| crystal | space group | system | functional | result |
|---|---|---|---|---|
| InAlO3 | P63/mmc | +1.5% biaxial strain in the (0001) plane | PET-OMAD-S (machine-learned potential) | energy relative to the unstrained cell 4.929 meV/atom; mean in-plane stress, positive in tension 4.649 GPa |
| Hf2Zr3MoN6 | Cm | - | PET-OMat-S (machine-learned potential) | bulk modulus 250 GPa |
| Hf1 Pt1 Se2 Te2 | P2/m | under an applied pressure of 1 GPa | PBE+D3(BJ) | density of states within about 0.2 eV of the Fermi level 0.312 states/eV per atom |
| Ge2Ga2Se5 | P-3m1 | - | DFT (LDA) | volume 21 Å³/atom |